{"formula": "Sr2ZrNbO6", "sg": "Fm-3m", "xc": "DFT-r2SCAN", "reflectance (λ = 450 nm) [%]": 7, "reflectance (λ = 550 nm) [%]": 6, "reflectance (λ = 633 nm) [%]": 1, "reflectance (λ = 650 nm) [%]": 0.0}
{"formula": "Ag2In", "sg": "Cmcm", "xc": "DFT-r2SCAN", "reflectance (λ = 450 nm) [%]": 70, "reflectance (λ = 550 nm) [%]": 65, "reflectance (λ = 633 nm) [%]": 63, "reflectance (λ = 650 nm) [%]": 66}
{"formula": "MgZr4Rh5", "sg": "P4/mmm", "xc": "DFT-r2SCAN", "reflectance (λ = 450 nm) [%]": 38, "reflectance (λ = 550 nm) [%]": 41, "reflectance (λ = 633 nm) [%]": 50, "reflectance (λ = 650 nm) [%]": 52}
{"formula": "Ta2SiH", "sg": "I4/mcm", "xc": "DFT-r2SCAN", "reflectance (λ = 450 nm) [%]": 49, "reflectance (λ = 550 nm) [%]": 50, "reflectance (λ = 633 nm) [%]": 48, "reflectance (λ = 650 nm) [%]": 48}
{"formula": "EuGdSe2", "sg": "R-3m", "xc": "r²SCAN+rVV10", "reflectance (λ = 450 nm) [%]": 10, "reflectance (λ = 550 nm) [%]": 17, "reflectance (λ = 633 nm) [%]": 36, "reflectance (λ = 650 nm) [%]": 37}
{"formula": "L21 SmAg2In", "xc": "DFT-r2SCAN", "reflectance (λ = 450 nm) [%]": 47, "reflectance (λ = 550 nm) [%]": 58, "reflectance (λ = 633 nm) [%]": 54, "reflectance (λ = 650 nm) [%]": 53}
{"formula": "BaRh6Bi4", "sg": "P-6m2", "xc": "DFT-r2SCAN", "reflectance (λ = 450 nm) [%]": 50, "reflectance (λ = 550 nm) [%]": 54, "reflectance (λ = 633 nm) [%]": 55, "reflectance (λ = 650 nm) [%]": 55}
{"formula": "Y2GaSb", "sg": "Cmcm", "xc": "r²SCAN+rVV10", "reflectance (λ = 450 nm) [%]": 40, "reflectance (λ = 550 nm) [%]": 43, "reflectance (λ = 633 nm) [%]": 42, "reflectance (λ = 650 nm) [%]": 41}
{"formula": "Ti6Ge2As", "sg": "P-62m", "xc": "DFT-r2SCAN", "reflectance (λ = 450 nm) [%]": 46, "reflectance (λ = 550 nm) [%]": 44, "reflectance (λ = 633 nm) [%]": 60, "reflectance (λ = 650 nm) [%]": 61}
{"formula": "YFe2B2", "sg": "I4/mmm", "xc": "DFT-r2SCAN", "reflectance (λ = 450 nm) [%]": 46, "reflectance (λ = 550 nm) [%]": 47, "reflectance (λ = 633 nm) [%]": 46, "reflectance (λ = 650 nm) [%]": 48}
{"formula": "NiIr5", "sg": "Cmmm", "xc": "DFT-r2SCAN", "reflectance (λ = 450 nm) [%]": 73, "reflectance (λ = 550 nm) [%]": 75, "reflectance (λ = 633 nm) [%]": 76, "reflectance (λ = 650 nm) [%]": 76}
{"formula": "Sr2CoFeO6", "sg": "I4/mmm", "xc": "r²SCAN+U", "reflectance (λ = 450 nm) [%]": 37, "reflectance (λ = 550 nm) [%]": 38, "reflectance (λ = 633 nm) [%]": 34, "reflectance (λ = 650 nm) [%]": 33}